Simulation summary

Calculations on the reaction phenol → OPh* + H* (by O-H scission, opening one of the surface's Si-O bonds) on a-SiO2 slab with 4.1 surface OH per nm² (1.45 nm² cell) with r2SCAN+rVV10 (remark: this method missed its lab check on barriers; a lower path may exist; one patch of a glass that a learned potential made; the slab has a lower form) yield a TS energy relative to separated reactants of 0.47 eV.

With rev-vdW-DF2//r2SCAN+rVV10, we obtain for the reaction WCl5 → WCl4* + Cl* at a full inhibitor layer of aniline (bound by aniline → C6H6N* + ½ H2; 4.5 per nm²), less one molecule per cell, on clean TiN (100) facet (1.78 nm² cell) (remark: not checked against measurements; from a constrained structure, not a true saddle) a TS energy relative to separated reactants of -2.59 eV and a transition-state destabilization by the inhibitor (positive if raised), inhibited minus uninhibited surface at their respective best sites of 1.67 eV.

Calculations on the reaction HfCp(NMe2)3 → Hf(C5H5)(NMe2)2* + NMe2* (HfCp(NMe2)3 = (cyclopentadienyl)tris(dimethylamido)hafnium) at a full inhibitor layer of butanal (bound by butanal → C4H7O* + ½ H2; 3.8 per nm²), less one molecule per cell, on clean Ru(0001) surface (1.57 nm² cell) with rev-vdW-DF2//r2SCAN+rVV10 (remark: not checked against measurements; from a constrained structure, not a true saddle; the inhibitors move aside, over an unknown barrier; the top may be a constrained point on the way into the layer) yield a TS energy relative to separated reactants of 0.54 eV and a transition-state destabilization by the inhibitor (positive if raised), inhibited minus uninhibited surface at their respective best sites of 2.31 eV.

Calculations on the reaction Si-O + HCl → Si-Cl + H-O of one molecule with one Si-O bond in amorphous Si36F8O68 representing fluorosilicate glass (SiOF) with 7 at.% F (at one 1.62 Å bond picked as typical, with the attacked Si bonded to 4 O, and the leaving O to 2 Si at an angle of 142° to the bond) with PBE0-D3(BJ) on r2SCAN+rVV10 geometries (remark: barely checked against measurements; the glass is a bond-switching model; probably about 0.2 eV too low, to judge by coupled cluster on molecules; the highest of 2 saddles) yield a relative TS energy ΔETS (w.r.t. the gas-phase reactant and guest-free glass) of 1.68 eV and an activation energy relative to the molecule's lowest-energy state next to the bond of 2.12 eV.